Simulation summary

LiF (Fm-3m) by a search for hops corrected in HSE06 (with a learned potential, which alone relaxed some or all structures) -> migration barrier for Li by vacancies in all three directions, by HSE06 0.75 eV
lithium nitride (P63/m, No. 176), ion: Li, by: vacancy, directions: 3 by HSE06 (on a learned potential's structures, which DFT didn't relax again where its forces were small, with any size correction from that potential's own relaxations, and in HSE06's lattice) -> migration barrier for Li by vacancies in all three directions, by HSE06 0.33 eV